Computed values

## Li4CaB10O16(OH)4 (Pnc2)
HSE06 results
calculated bandgap: 6.85 eV